formula	functional	DOS within ~0.4 eV of EF [states/eV per atom]
Cu3Au-type PdCu₃	N12	0.332